{"formula": "VOCl₃", "sg": "#136", "case": "P = 1.5 GPa", "xc": "HSEsol", "theoretical smallest direct gap [eV]": 2.084}